Compound	Space group	Method	Mean electron mass [m_e]
tetragonal BeCd3S4	No. 121	mTASK	0.26